Simulation summary

Calculations on SrAl2S4 (#97) with SG4 (remark: doubtful) yield a harmonic mean of the directional hole effective masses of 1.344 m_e.

With v2-sregTM, we obtain for CaMgAgAlS4 (#82) a harmonic mean of the directional hole effective masses of 1.901 m_e.

With DFT-LDA, we obtain for MgZn7SSe7 (#156) a harmonic mean of the directional hole effective masses of 0.296 m_e.

With DFT-LDA, we obtain for CrAlSe3 (#36) (remark: doubtful) a harmonic mean of the directional hole effective masses of 1.494 m_e.